Simulation summary

Task: estimate the DFT (r2SCAN) result for La2Ni4Ge3As (P4mm).
Answer: interband contribution to ε2 at 3 eV 8.7 and interband contribution to ε2 at 5 eV 11

Q: What does DFT (r2SCAN) give for Sb2TiZr (P21)?
A: The interband contribution to ε2 at 3 eV is 16 and the interband contribution to ε2 at 5 eV is 14.

Task: estimate the r2SCAN+rVV10 result for La2YInO (P4/mmm).
Answer: interband contribution to ε2 at 0.5 eV 18, interband contribution to ε2 at 0.75 eV 28, interband contribution to ε2 at 1 eV 23, interband contribution to ε2 at 1.25 eV 25, interband contribution to ε2 at 1.5 eV 33 and interband contribution to ε2 at 2 eV 17

Task: estimate the DFT (r2SCAN) result for BaIn5Rh2 (Immm).
Answer: interband contribution to ε2 at 0.5 eV 52, interband contribution to ε2 at 0.75 eV 44, interband contribution to ε2 at 1 eV 33, interband contribution to ε2 at 1.25 eV 25, interband contribution to ε2 at 1.5 eV 23 and interband contribution to ε2 at 2 eV 16

Task: estimate the DFT (r2SCAN) result for AlAu2Y (R-3m).
Answer: interband contribution to ε2 at 0.5 eV 60, interband contribution to ε2 at 0.75 eV 36, interband contribution to ε2 at 1 eV 23, interband contribution to ε2 at 1.25 eV 16, interband contribution to ε2 at 1.5 eV 10 and interband contribution to ε2 at 2 eV 7.6

Task: estimate the r2SCAN+rVV10 result for La2Ru (C2/m).
Answer: interband contribution to ε2 at 0.5 eV 56, interband contribution to ε2 at 0.75 eV 46, interband contribution to ε2 at 1 eV 41, interband contribution to ε2 at 1.25 eV 33, interband contribution to ε2 at 1.5 eV 27 and interband contribution to ε2 at 2 eV 26

Q: What does DFT (r2SCAN) give for InLa5Ru (P4/mmm)?
A: The interband contribution to ε2 at 3 eV is 14 and the interband contribution to ε2 at 5 eV is 5.5.

Task: estimate the DFT (r2SCAN) result for Ag2CoLa6Ni (R-3).
Answer: interband contribution to ε2 at 0.5 eV 105, interband contribution to ε2 at 0.75 eV 54, interband contribution to ε2 at 1 eV 31, interband contribution to ε2 at 1.25 eV 28, interband contribution to ε2 at 1.5 eV 23 and interband contribution to ε2 at 2 eV 14

Q: What does DFT (r2SCAN) give for ScIrSb (Pnma)?
A: The interband contribution to ε2 at 0.5 eV is 36, the interband contribution to ε2 at 0.75 eV is 23, the interband contribution to ε2 at 1 eV is 22, the interband contribution to ε2 at 1.25 eV is 25, the interband contribution to ε2 at 1.5 eV is 19 and the interband contribution to ε2 at 2 eV is 11.

Task: estimate the DFT (r2SCAN) result for BaCuPdSn2 (P4/nmm).
Answer: interband contribution to ε2 at 3 eV 6.7 and interband contribution to ε2 at 5 eV 6.3

Task: estimate the DFT (r2SCAN) result for inverse perovskite InLu3N.
Answer: interband contribution to ε2 at 0.5 eV 0.00, interband contribution to ε2 at 0.75 eV 0.00, interband contribution to ε2 at 1 eV 0.00, interband contribution to ε2 at 1.25 eV 1.6, interband contribution to ε2 at 1.5 eV 12 and interband contribution to ε2 at 2 eV 23

Task: estimate the DFT (r2SCAN) result for HoIr2 (Fd-3m).
Answer: interband contribution to ε2 at 3 eV 15 and interband contribution to ε2 at 5 eV 6.3

Task: estimate the r2SCAN+rVV10 result for Ba2Sb3 (Immm).
Answer: interband contribution to ε2 at 0.5 eV 6.0, interband contribution to ε2 at 0.75 eV 7.1, interband contribution to ε2 at 1 eV 11, interband contribution to ε2 at 1.25 eV 16, interband contribution to ε2 at 1.5 eV 17 and interband contribution to ε2 at 2 eV 12

Q: What does r2SCAN+rVV10 give for Ag5Te3 (I4/mcm)?
A: The interband contribution to ε2 at 3 eV is 16 and the interband contribution to ε2 at 5 eV is 6.2.

Task: estimate the DFT (r2SCAN) result for CoFe3Y2 (R-3m).
Answer: interband contribution to ε2 at 0.5 eV 41, interband contribution to ε2 at 0.75 eV 38, interband contribution to ε2 at 1 eV 42, interband contribution to ε2 at 1.25 eV 43, interband contribution to ε2 at 1.5 eV 33 and interband contribution to ε2 at 2 eV 21

Q: What does DFT (r2SCAN) give for EuNbO3 (Imma)?
A: The interband contribution to ε2 at 0.5 eV is 2.4, the interband contribution to ε2 at 0.75 eV is 7.2, the interband contribution to ε2 at 1 eV is 11, the interband contribution to ε2 at 1.25 eV is 5.4, the interband contribution to ε2 at 1.5 eV is 3.8 and the interband contribution to ε2 at 2 eV is 2.5.

Task: estimate the DFT (r2SCAN) result for Cu3Ni4Sn (Pmma).
Answer: interband contribution to ε2 at 3 eV 9.8 and interband contribution to ε2 at 5 eV 8.6

Task: estimate the DFT (r2SCAN) result for CrPtRhV (I-4m2).
Answer: interband contribution to ε2 at 0.5 eV 71, interband contribution to ε2 at 0.75 eV 56, interband contribution to ε2 at 1 eV 42, interband contribution to ε2 at 1.25 eV 38, interband contribution to ε2 at 1.5 eV 35 and interband contribution to ε2 at 2 eV 33

Q: What does DFT (r2SCAN) give for AgPd5 (Cmmm)?
A: The interband contribution to ε2 at 0.5 eV is 88, the interband contribution to ε2 at 0.75 eV is 54, the interband contribution to ε2 at 1 eV is 40, the interband contribution to ε2 at 1.25 eV is 30, the interband contribution to ε2 at 1.5 eV is 25 and the interband contribution to ε2 at 2 eV is 17.

Task: estimate the DFT (r2SCAN) result for In3Rh2Y3 (P-62m).
Answer: interband contribution to ε2 at 0.5 eV 101, interband contribution to ε2 at 0.75 eV 65, interband contribution to ε2 at 1 eV 46, interband contribution to ε2 at 1.25 eV 32, interband contribution to ε2 at 1.5 eV 18 and interband contribution to ε2 at 2 eV 14

Q: What does DFT (r2SCAN) give for Sr2MgSn8 (P4/mmm)?
A: The interband contribution to ε2 at 3 eV is 6.7 and the interband contribution to ε2 at 5 eV is 5.4.

Q: What does DFT (r2SCAN) give for Pt3RhSn4 (P2/m)?
A: The interband contribution to ε2 at 3 eV is 9.9 and the interband contribution to ε2 at 5 eV is 9.6.

Task: estimate the DFT (r2SCAN) result for AgLa2Pd (Amm2).
Answer: interband contribution to ε2 at 3 eV 9.5 and interband contribution to ε2 at 5 eV 5.5

Q: What does DFT (r2SCAN) give for Ag2AuBa (R3m)?
A: The interband contribution to ε2 at 3 eV is 6.7 and the interband contribution to ε2 at 5 eV is 5.0.